{"formula": "orthorhombic AgRbCsSb", "sg": "Ama2", "xc": "PET-OMAD-S (machine-learned potential)", "E_f [eV atom⁻¹]": -0.36}